First-principles data

At the DFT-r2SCAN level, ruthenium metal (Fm-3m) (uniaxial tension along [111] superimposed on a constant hydrostatic tensile stress of 2 GPa, other stress components relaxed, stress and strain relative to the hydrostatic state) shows a distance between the Ru-Ru neighbours that the load stretches most (at 0% tensile strain) of 2.682 Å, a distance between the Ru-Ru neighbours that the load stretches most (at 1% tensile strain) of 2.698 Å and a distance between the Ru-Ru neighbours that the load stretches most (at 2.5% tensile strain) of 2.723 Å.